{"formula": "W2CoCu intermetallic", "sg": "P4/mmm, No. 123", "xc": "AM05", "remark": "doubtful: it includes the strain energy of another functional's geometry", "E_f [eV atom⁻¹]": 0.4}
{"formula": "CsCl-type SiRu", "sg": "Pm-3m", "case": "at 3 GPa", "xc": "optB88-vdW", "N(E) within ~0.2 eV of E_F [states/eV per atom]": 0.147}
{"formula": "NbW2Mo intermetallic", "sg": "Cmm2, No. 35", "xc": "GGA-PBEsol", "N(E) within ~0.2 eV of E_F [states/eV per atom]": 0.417, "avg. Fermi velocity v_F [10⁵ m/s]": 7.296}
{"formula": "Ti2Ru4RhAl3 intermetallic", "sg": "P4mm, No. 99", "xc": "PET-OMat-S (machine-learned potential)", "mean atomic volume [Å³/atom]": 14}